{"formula": "an adatom of Ca on free-standing monolayer 2H-WSe2", "xc": "hybrid DFT (HSE06)", "remark": "such sites, shapes and spins missed their lab check", "Bader charge of the Ca atom (charge -1) [e]": 0.89}
{"formula": "CaF2(111)", "case": "top Ca atom (originally bonded to 7 F) carrying 1 HCOO (the surface has 1 F fewer), 1.52 nm² cell", "xc": "r²SCAN+rVV10", "Bader charge of the Ca atom [e]": 1.68, "total Bader charge of the ligands [e]": -0.85, "outward displacement of the Ca atom [Å]": 0.06, "length of the Ca atom's shortest bond to the surface [Å]": 2.29, "number of the Ca atom's remaining bonds to the surface": 6}